Within SevenNet-0 (machine-learned potential), Cu5In3 (P-6m2) is found to have a Voigt–Reuss–Hill shear modulus of 14.76 GPa, a VRH Young's modulus of 42.14 GPa, a C11 of 128.8 GPa, a C12 of 106.2 GPa, a C13 of 68.33 GPa and a C33 of 136.8 GPa.
Within GGA-PBEsol, AlInN2 (P3m1) is found to have a Voigt–Reuss–Hill shear modulus of 76.06 GPa, a VRH Young's modulus of 197.3 GPa, a C11 of 264.0 GPa, a C12 of 109.4 GPa and a C13 of 96.15 GPa.
rock-salt germanium selenide (Fm-3m) was studied in PET-MAD-S 1.6 (machine-learned potential), where its Voigt–Reuss–Hill shear modulus equals 37.16 GPa, its VRH Young's modulus equals 91.88 GPa, its C11 equals 154.5 GPa, its C12 equals 9.89 GPa, its C44 equals 22.98 GPa and its Voigt-Reuss-Hill Poisson ratio ν_VRH equals 0.236.
Within PET-OMAD-S (machine-learned potential), Ga13Ge2 (R-3m) is found to have a Voigt–Reuss–Hill shear modulus of 18.29 GPa, a VRH Young's modulus of 48.02 GPa, a C11 of 87.97 GPa, a C12 of 44.85 GPa, a C13 of 21.78 GPa and a C33 of 53.47 GPa.
Ga7P4As3 (R3) was studied in GFN1-xTB (tight binding), where its Voigt–Reuss–Hill shear modulus equals 31.85 GPa, its VRH Young's modulus equals 81.89 GPa, its C11 equals 111.0 GPa, its C12 equals 43.27 GPa, its C13 equals 37.09 GPa and its C33 equals 116.0 GPa.
Within MACE-MPA-0 (machine-learned potential), WRu3 (Pm-3m) is found to have a Voigt–Reuss–Hill shear modulus of 180.5 GPa, a VRH Young's modulus of 455.9 GPa, a C11 of 507.9 GPa, a C12 of 225.9 GPa, a C44 of 213.0 GPa and a Voigt-Reuss-Hill Poisson ratio ν_VRH of 0.263.
Within rev-vdW-DF2, ZrSSe (P3m1) is found to have a Voigt–Reuss–Hill shear modulus of 24.37 GPa, a VRH Young's modulus of 59.50 GPa, a C11 of 121.3 GPa, a C12 of 25.31 GPa and a C13 of 9.12 GPa.
Within PET-OMat-S (machine-learned potential), GaAlP2 (R3m) is found to have a Voigt–Reuss–Hill shear modulus of 48.74 GPa, a VRH Young's modulus of 121.1 GPa, a C11 of 151.7 GPa, a C12 of 46.55 GPa, a C13 of 36.87 GPa and a C33 of 161.5 GPa.